Al3Fe3Ge2 [P-1, no. 2]
functional: r²SCAN
net magnetic moment: 0.0 μB/atom

dititanium nitride (Ti2N) [Fd-3m, no. 227]
functional: r²SCAN
net magnetic moment: 0.0 μB/atom

CuYSrS3 [Cmcm, no. 63]
functional: HSE06
net magnetic moment: 0.0 μB/atom

GaBeCuSe3 [Cm, no. 8]
functional: HSE06
net magnetic moment: 0.0 μB/atom

TlPd6Zr [P4/mmm, no. 123]
functional: r²SCAN
net magnetic moment: 0.0 μB/atom

Cu16Cd7BeSi8S32 [Cm]
functional: HSE06
net magnetic moment: 0.0 μB/atom

Ga3SeS3 [I-43m, no. 217]
functional: r²SCAN
net magnetic moment: 0.0 μB/atom

Ga2Sr3As4 [C2/c, no. 15]
functional: HSEsol
net magnetic moment: 0.0 μB/atom

InTe2 [P-3m1]
functional: r²SCAN
net magnetic moment: 0.0 μB/atom

WV7Ti4O28 [R3, no. 146]
functional: r²SCAN
remark: the magnetic order is undecided
net magnetic moment: 0.0 μB/atom

Hf4CN3 [R-3m, no. 166]
functional: r2SCAN-L
net magnetic moment: 0.0 μB/atom

ordered Ba2GeTe2.5Se1.5 [P1, no. 1]
functional: r²SCAN
net magnetic moment: 0.0 μB/atom

KSbP2Se6 [P21, no. 4]
functional: r2SCAN+rVV10
net magnetic moment: 0.0 μB/atom

Sn16Zn15BSb32 [P-4, no. 81]
functional: HSEsol
net magnetic moment: 0.0 μB/atom

AlZnSr2 [R3m, no. 160]
functional: r²SCAN
net magnetic moment: 0.0 μB/atom

Ni2SbTe [P-6m2, no. 187]
functional: LDA
net magnetic moment: 0.0 μB/atom